{"compound": "unsupported (100) nanosheet comprising 6 cationic layers of m-ZrO2 (P21/c)", "system": "1x2 slab supercell without adsorbates", "method": "r²SCAN+rVV10", "remark": "not checked against measurements", "diagonal component of the surface stress tensor along the 5.23 Å cell edge (tension positive) [N/m]": 0.64, "τ⊥ (surface stress normal to the 5.23 Å cell edge, tension positive) [N/m]": -0.65, "unsigned shear surface stress along the cell's 5.23 Å side [N/m]": 0.00}